crystal; symmetry; case; functional; binding energy of the lowest direct exciton [eV]; energy of the lowest bright exciton [eV]
SnGeTe₂; R3m; ultrathin sheet, 1-layer slab; HSE06+BSE; 0.363; 1.081